Fe₂ZnCaO₆ in R3, No. 146; r²SCAN; maximum local magnetic moment 3.53 μ_B; saturation magnetisation μ_0M_s 0.00 T; magnetic energy difference ΔE = E_other − EFM (lowest-energy other order) -49.7 meV per magnetic atom
Na8Fe2Bi7As2 in I4/mmm; r²SCAN; maximum local magnetic moment 2.42 μ_B; saturation magnetisation μ_0M_s 0.00 T; modulus of the electron spin polarization P(EF) 0.0 %; magnetic energy difference ΔE = E_other − EFM (lowest-energy other order) -73 meV per magnetic atom
Mn₂OF₂ in Pna2₁, No. 33; r2SCAN+U; maximum local magnetic moment 4.14 μ_B; saturation magnetisation μ_0M_s 0.00 T; magnetic energy difference ΔE = E_other − EFM (lowest-energy other order) -77 meV per magnetic atom
Mn₅Zn₃O₁₂ in P1, No. 1; PBE; maximum local magnetic moment 3.58 μ_B; saturation magnetisation μ_0M_s 0.00 T; magnetic energy difference ΔE = E_other − EFM (lowest-energy other order) -67 meV per magnetic atom
RuCsCl₆ in R-3m, No. 166; r2SCAN+rVV10; maximum local magnetic moment 1.76 μ_B; saturation magnetisation μ_0M_s 0.00 T; magnetic energy difference ΔE = E_other − EFM (lowest-energy other order) -21 meV per magnetic atom
PtUAs in C2/m, No. 12; r²SCAN; maximum local magnetic moment 2.58 μ_B; saturation magnetisation μ_0M_s 0.53 T; modulus of the electron spin polarization P(EF) 55 %
Cr₂Gd₂C₃ in C2/m, No. 12; r²SCAN; maximum local magnetic moment 6.97 μ_B; saturation magnetisation μ_0M_s 1.52 T; modulus of the electron spin polarization P(EF) 14 %; magnetic energy difference ΔE = E_other − EFM (lowest-energy other order) -7 meV per magnetic atom
CrTlCl₃ in C222₁, No. 20; r2SCAN+U; maximum local magnetic moment 3.48 μ_B; saturation magnetisation μ_0M_s 0.00 T; magnetic energy difference ΔE = E_other − EFM (lowest-energy other order) -6 meV per magnetic atom